Calculated properties

[rev-vdW-DF2//r2SCAN+rVV10] β-Si3N4(0001) (NH2: 6.0 nm⁻², NH: 6.0 nm⁻²), etch step (*N)2SnF2 + HCl(g) → (*N)SnClF2 + *NH (HCl breaking the Sn-N back bond; once the site has reacted with 1 HF; Sn in place of the reacting Si atom; the site also has a dative bond to *NH2), 1.50 nm² supercell (remark: r2SCAN+rVV10 missed its lab check on barriers; a higher saddle may lie on the way; a lower adsorbed state, with the proton already passed, may exist; a proton is already shared or passed in the adsorbed state): activation energy from the adsorbed state = 2.86 eV